Simulation summary

We ran r²SCAN-D4//ωB97X-D3(BJ) on the gas-phase dissociative ionization e⁻ + Ru(C6H6)(C4H6) → Ru(C6H6) + 1,3-C4H6⁺ + 2 e⁻ (ligand: butadiene) (remark: not checked against measurements) and found that its thermochemical threshold energy at 0 K is 12.26 eV.